DFT results

Q: What does DFT-PBEsol give for the (111) facet of diamond-cubic Ge (space group Fd-3m, no. 227) (H-passivated thin film, t = 19.7 Å)?
A: The surface energy relative to the bulk and H2 molecules is 0.292 J/m².